We ran ωB97X-D3(BJ) on gaseous Ni(Me-amd)2⁺ (doublet, cation of: bis(N,N'-dimethylacetamidinato)nickel) and found that its shortest Ni–N bond length (central atom to ligand) is 1.850 Å, its longest Ni–N distance from the central atom to a ligand is 1.864 Å, its smallest ∠(N–Ni–N) is 70 ° and its θ_max(N–Ni–N) is 179 °.